{"compound": "ordered ZnTe0.25Se0.5S0.25", "space_group": "I-42m", "method": "r2SCAN meta-GGA", "CBM effective mass [m_e]": 0.15}
{"compound": "LiCr5Se8 (lithium chromium selenide)", "space_group": "Cm", "method": "r2SCAN meta-GGA", "volume magnetization μ0M [T]": 0.56}
{"compound": "Sc2V4Ga3N3", "space_group": "C2/c", "method": "r2SCAN meta-GGA", "cell volume per atom [Å^3/atom]": 12.7}
{"compound": "Cs2RbNpO5 (cesium rubidium neptunium oxide)", "space_group": "Immm", "method": "r2SCAN meta-GGA", "effective mass of holes in the c direction [m_e]": 1.6, "a-axis hole effective mass [m_e]": 3.2, "effective hole mass parallel to b [m_e]": 8.2}
{"compound": "SrIr2B2 (strontium iridium boride)", "space_group": "Fddd", "method": "r2SCAN meta-GGA", "EFG tensor eigenvalue Vzz for Sr [×10²¹ V/m²]": 6.11, "asymmetry parameter of the electric field gradient at Sr": 0.21, "modulus of the strontium nuclear quadrupole coupling e²Qq/h [MHz]": 45.0, "highest ν_NQR(Sr) [MHz]": 7.48, "EFG tensor eigenvalue Vzz for B [×10²¹ V/m²]": 1.22, "asymmetry parameter of the electric field gradient at B": 0.96}
{"compound": "Sr2Cu2Zn3", "space_group": "C2/m", "method": "r2SCAN meta-GGA", "mean Bader atomic volume of strontium [Å³]": 21.1, "mean Bader atomic volume of copper [Å³]": 20.1, "mean Bader atomic volume of zinc [Å³]": 21.5}
{"compound": "antiperovskite InTb3N", "method": "r2SCAN meta-GGA", "remark": "metallic, and in good metals electrons carry most of the heat", "Pugh's ratio B/G": 1.35, "speed of sound (longitudinal) [km/s]": 4.56, "transverse sound velocity [km/s]": 2.78, "Debye sound velocity vD [km/s]": 3.07, "Debye temperature θD [K]": 324, "glass limit of κ_lat [W/(m·K)]": 0.71}
{"compound": "Ca2Cs3Br4Cl3", "space_group": "Immm", "method": "r2SCAN+rVV10", "EFG tensor eigenvalue Vzz for Ca [×10²¹ V/m²]": 0.84, "asymmetry parameter of the electric field gradient at Ca": 0.38, "modulus of the calcium nuclear quadrupole coupling e²Qq/h [MHz]": 0.832, "highest ν_NQR(Ca) [MHz]": 0.176}
{"compound": "La4Zn3O9", "space_group": "Pnma", "method": "r2SCAN meta-GGA", "incompressibility [GPa]": 107}
{"compound": "LaCuO3 (lanthanum copper oxide)", "space_group": "Pm-3m", "method": "r2SCAN meta-GGA", "largest local spin moment inside an integration sphere [μB]": 0.67}
{"compound": "PaYN2Se", "space_group": "I4mm", "method": "r2SCAN meta-GGA", "average Bader charge of Y [e]": 2.02, "average Bader charge of Pa [e]": 2.49, "average Bader charge of N [e]": -1.60, "average Bader charge of Se [e]": -1.31}
{"compound": "Ru-Ag-Zn compound RuAgZn", "space_group": "P4/nmm", "method": "r2SCAN meta-GGA", "L*": 83, "a*": 4, "CIELAB b*": 2, "C* value in CIELAB color space": 4}
{"compound": "CsAuBr2Cl", "space_group": "I4/mmm", "method": "r2SCAN+rVV10", "chlorine 3p occupation number per atom": 5.6, "centroid of the occupied Cl 3p PDOS (E_VBM = 0) [eV]": -2.65}
{"compound": "CaSn2P2 (calcium tin phosphide)", "space_group": "R-3m", "method": "r2SCAN+rVV10", "EFG tensor eigenvalue Vzz for P [×10²¹ V/m²]": -2.52, "asymmetry parameter of the electric field gradient at P": 0.00}
{"compound": "Sc-Zr-In compound Sc9ZrIn2", "space_group": "P4/mmm", "method": "r2SCAN meta-GGA", "electronic DOS at the Fermi energy [per eV per atom]": 0.78}
{"compound": "Ca4Au3Si (calcium gold silicide)", "space_group": "Pmm2", "method": "r2SCAN meta-GGA", "reflectivity for light of wavelength 450 nm [%]": 35, "reflectivity for light of wavelength 550 nm [%]": 49, "reflectivity for light of wavelength 633 nm [%]": 53, "reflectivity for light of wavelength 650 nm [%]": 53}
{"compound": "Ba3Ta2MoO9 (barium tantalum molybdenum oxide)", "space_group": "P-3m1", "method": "r2SCAN meta-GGA", "Curie point [K]": 423, "mean-field transition temperature TMF [K]": 524, "Weiss temperature [K]": 524, "spin wave (SW) bandwidth WSW [meV]": 203}
{"compound": "MgScNpO6 (magnesium scandium neptunium oxide)", "space_group": "P-31c", "system": "237Np Mössbauer spectrum", "method": "r2SCAN meta-GGA", "Np isomer shift relative to NpAl2 [mm/s]": -83, "eQV_zz(Np) [mm/s]": 40.55, "EFG tensor eigenvalue Vzz for Np [×10²¹ V/m²]": 20.7, "asymmetry parameter of the electric field gradient at Np": 0.00}
{"compound": "Zr6FeSb2", "space_group": "P-62m", "method": "r2SCAN meta-GGA", "mean Bader atomic volume of zirconium [Å³]": 18.1, "mean Bader atomic volume of iron [Å³]": 23.0, "mean Bader atomic volume of antimony [Å³]": 30.9}
{"compound": "Sr2BiOsO6 (strontium bismuth osmium oxide)", "space_group": "C2/m", "method": "r2SCAN meta-GGA", "VB1–VB2 splitting in the spin channel of the VBM [eV]": 0.03}
{"compound": "RbAgPuS3 (rubidium silver plutonium sulfide)", "space_group": "P2_1/m", "method": "r2SCAN+rVV10", "valence-band effective DOS at room temperature [per cm³]": 9.4e+19, "VB1–VB2 splitting in the spin channel of the VBM [eV]": 0.01, "energy spacing ΔE between the α- and β-spin valence-band tops [eV]": 0.09}
{"compound": "Y2Ti3Si4 (yttrium titanium silicide)", "space_group": "P2_1/c", "method": "r2SCAN meta-GGA", "yttrium 4d density of states at the Fermi energy per eV per yttrium atom": 0.65, "titanium 3d density of states at the Fermi energy per eV per titanium atom": 1.25, "silicon 3p density of states at the Fermi energy per eV per silicon atom": 0.11}
{"compound": "La4SbAsS2", "space_group": "P2/m", "method": "r2SCAN+rVV10", "distance between the nearest lanthanum and sulfur atoms [Å]": 2.97, "distance between the nearest lanthanum and arsenic atoms [Å]": 3.06, "distance between the nearest lanthanum and antimony atoms [Å]": 3.14}
{"compound": "LaNiIn4", "space_group": "Cmcm", "method": "r2SCAN meta-GGA", "remark": "metallic, and in good metals electrons carry most of the heat", "Wiedemann–Franz estimate of κe at room temperature [W/(m·K)]": 32, "Pugh's ratio B/G": 2.00, "speed of sound (longitudinal) [km/s]": 3.89, "transverse sound velocity [km/s]": 2.13, "Debye sound velocity vD [km/s]": 2.37, "Debye temperature θD [K]": 249, "glass limit of κ_lat [W/(m·K)]": 0.56}